Calculated properties

Q: What does r2SCAN give for Ga2AlP2As (Imm2, #44) (remark: doubtful)?
A: The electron effective mass is 0.37 m_e.

Q: What does HSE06+D3(BJ) give for TiSnPtS6 (R3, #146) (remark: without LO-TO splitting)?
A: The top zone-centre optical mode is 354 cm^-1.

Task: estimate the GW (G0W0 from HSE06) result for K4Sr4AsPBi2 (I4mm, #107).
Answer: calculated lowest direct band-gap energy E_dir 1.407 eV

Q: What does PBEsol give for MgRuIrGe (F-43m, #216)?
A: The lowest optical-branch frequency at the BZ center (negative for an imaginary mode) is 153.3 cm^-1, the λe-ph is 0.145 and the mean free path of electrons at 300 K is 25.84 nm.

Q: What does PBEsol give for AlB2N2P (I-4m2, #119)?
A: The lowest optical-branch frequency at the BZ center (negative for an imaginary mode) is 275.2 cm^-1, the direction-averaged lattice contribution to the thermal conductivity at 300 K is 64.59 W/(m·K), the κ_lat ⊥ c at 300 K is 73.65 W/(m·K) and the lattice thermal conductivity (κxx + κyy + κzz)/3 at 300 K with one isotope per element is 66.41 W/(m·K).

Q: What does HSE06 give for BaSnAs (P21/m) (remark: doubtful)?
A: The electronic density of states near the Fermi level (within about 0.2 eV) is 0.348 states/eV per atom.

Task: estimate the HSE06 result for Cu2HgPbS4 (I-42m, #121) (at 1 GPa).
Answer: lowest optical-branch frequency at the BZ center (negative for an imaginary mode) 45.82 cm^-1

Task: estimate the GFN1-xTB (tight binding) result for InGa2Al2P5 (Imm2, #44).
Answer: elastic Debye temperature θD 377.0 K

Q: What does HSEsol give for ZrZn3 (Pm-3m, #221)?
A: The electronic density of states near the Fermi level (within about 0.2 eV) is 0.535 states/eV per atom and the average electron speed at the Fermi level is 5.362 10⁵ m/s.

Task: estimate the r2SCAN result for Zr2TiO (C2/c, #15).
Answer: formation energy from the elements -1.48 eV/atom

Task: estimate the r2SCAN result for MgAu2ZnSn (P3m1, #156) (on the lattice of MgAu2ZnAl) (remark: without LO-TO splitting).
Answer: top zone-centre optical mode 305 cm^-1

Task: estimate the r²SCAN+D3(BJ) result for GeSiC2 (P-6m2, #187) (+1% uniaxial strain along [11-20]).
Answer: E_strained − E_unstrained 1.989 meV per atom and σ (uniaxial, tension positive) 4.359 GPa

Q: What does r²SCAN+SOC give for TaW3Nb2 (Cmm2, #35) (on the lattice of TaW3Mo2)?
A: The electronic density of states near the Fermi level (within about 0.2 eV) is 0.648 states/eV per atom.

Q: What does PBEsol give for CsRbNa2Ti2O6 (Amm2, #38)?
A: The average volume per atom is 15.2 A^3/atom.

Q: What does r2SCAN give for YZrLi2 (Fm-3m, #225) (remark: doubtful: two programs disagree under PBEsol)?
A: The intrinsic resistivity at 300 K is 58.3 μΩ cm.

Task: estimate the LDA (VWN) result for CsCl-type rhodium aluminide (+1% uniaxial strain along [110]).
Answer: electronic density of states near the Fermi level (within about 0.2 eV) 0.319 states/eV per atom and average electron speed at the Fermi level 5.158 10⁵ m/s